Ca2Pt2GaSn3 (Cm), at 0.5 GPa by DFT-r2SCAN => volume per atom 21.7 Å³/atom
stannite CuMn2InSe4, -1% axial strain in the [110] direction by DFT-HSE06 => volume per atom 25.2 Å³/atom
tetragonal Li2YbLuF8 (I-4, #82) by SevenNet-0 (machine-learned potential) => volume per atom 11.9 Å³/atom
tetragonal CaNiGa6 (P4/mmm, #123) by optPBE-vdW => volume per atom 18.6 Å³/atom
cubic Zr2MnS4 (Fd-3m, #227), AFM, alternating (001) planes by DFT-PBEsol => volume per atom 20.1 Å³/atom
rhombohedral COTe (R3m, #160), external pressure of 1 GPa by HSE06+D3 => volume per atom 25.8 Å³/atom
In3BN2P2 (P3m1), -1.2% biaxial strain in the (0001) plane by DFT-r2SCAN => volume per atom 16.8 Å³/atom
rhombohedral YIn5AlN7 (R3m, #160), (0001) biaxial strain, ε = +1% by PET-OMAD-S (machine-learned potential) => volume per atom 12.4 Å³/atom
AsOF (P21/c) by SevenNet-0+D3(BJ) (machine-learned potential) => volume per atom 15.8 Å³/atom
NbAl8 (I4/mmm) by PET-OMat-S (machine-learned potential) => volume per atom 16.5 Å³/atom
trigonal Ta3MoN2 (P3m1, #156) by HISS+SOC => volume per atom 12.9 Å³/atom
tetragonal CSe2 (P4_2/mnm, #136) by DFT (LDA) => volume per atom 26.4 Å³/atom